Simulation summary

Task: estimate the HSE06//r2SCAN+rVV10 result for the reaction HBr(g) → HBr(surface, split or whole) on initially bare rutile GeO2(110), after adsorbing 2.8 HBr per nm² (1.07 nm² cell) (remark: not checked against measurements; sensitive to the slab's thickness).
Answer: mean energy change of the reaction on going from zero to this coverage -1.51 eV and average reaction energy from 1.9 per nm² to this coverage -1.41 eV